## beta-HfMo2O8 (C2/c), +1.5% uniaxial strain along [100]
PBEsol results
remark: without LO-TO splitting
highest optical phonon frequency at Γ: 999 cm⁻¹